crystal, symmetry, case, theory, remark, magnetization M [μB per atom]
Co3Ir3W2, "Pm, no. 6", -, MS2, -, 0.4
ε-Co3N, -, biaxially strained by -1.5% in the (11-20) plane, r2SCAN, -, 0.9
ThCr2Si2-type Co2NpSi2, -, -, PBEsol, not the ground state, 0.8
F2NiPt, "R-3m, no. 166", biaxially strained by +3.6% in the (0001) plane, r²SCAN+rVV10, -, 0.5